Simulation summary

CaPdCuAs2 (space group I-4m2) by r2SCAN -> mean atoms-in-molecules (AIM) basin volume for Ca 13.8 Å^3, mean atoms-in-molecules (AIM) basin volume for Pd 19.5 Å^3, mean atoms-in-molecules (AIM) basin volume for Cu 13.9 Å^3, mean atoms-in-molecules (AIM) basin volume for As 22.0 Å^3
Ta2NbTe4Se2 (space group P3m1) by r²SCAN+rVV10 -> mean atoms-in-molecules (AIM) basin volume for Ta 15.8 Å^3, mean atoms-in-molecules (AIM) basin volume for Nb 14.6 Å^3, mean atoms-in-molecules (AIM) basin volume for Te 33.1 Å^3, mean atoms-in-molecules (AIM) basin volume for Se 30.3 Å^3